Computed values

Formula & Space group & Case & Functional & Result \\
\hline
Ca$_3$EuZr$_4$O$_{12}$ & Pm & - & DFT-r2SCAN & mean Ca Bader volume 11.9 Å3; mean Eu Bader volume 16.8 Å3; mean Zr Bader volume 10.0 Å3; mean O Bader volume 14.1 Å3 \\
Rb2AsP2 & Fmmm & - & r2SCAN+rVV10 shifted to the HSE06 gap & long-wavelength refractive index 2.54; optical dielectric constant 6.46; 589 nm refractive index 3.47; Δn (long-wavelength limit) 0.793; refractive-index anisotropy at 589 nm 3.294; direct optical absorption onset E$_{onset}$ at 1 μm⁻¹ 1.49 eV \\
Sc4Mg3Cu & P4/mmm & - & DFT-r2SCAN & Re(ε) at 633 nm -5.9; imaginary part of the dielectric function at 633 nm 13 \\
Pd$_2$AuAl$_2$ & P4/mbm & - & DFT-r2SCAN & interband ε$_2$ at 3 eV 12; interband ε$_2$ at 5 eV 5.2 \\
MgIr2In2 & Immm & 193Ir Mössbauer spectrum & DFT-r2SCAN & Ir isomer shift relative to Ir metal -0.01 mm/s \\
Bi2FeF8 & C2/m & - & r2SCAN+U & compression modulus 67 GPa \\
SrPtSn$_2$ & P2$_1$/m & - & DFT-r2SCAN & shear modulus μ 25.8 GPa; modulus of elasticity 69.0 GPa; Poisson ratio 0.33; density 8.22 g cm⁻³; hydrostatic bulk modulus 67.3 GPa; Ranganathan–Ostoja-Starzewski anisotropy index 0.56 \\
RbInOSe & Pmc21 & - & r2SCAN+rVV10 & E$_{hull}$ 151 meV/atom; cohesive energy 3.63 eV atom⁻¹; density 4.32 g cm⁻³ \\